DFT results

TASK run on substitutional aluminum on the silicon site in the vicinity of the polar-face 4H-SiC/SiO2 interface, 0.6 Å into the 4H-SiC from interface 1, the Si face, (0001), of 4H-SiC against SiO2, at a site bonded to 3 C + 1 O (remark: one site in one model; the same calculation in HSE06 missed its lab check) finished: transition level above valence band of 4H-SiC (0/-1) = 0.05 eV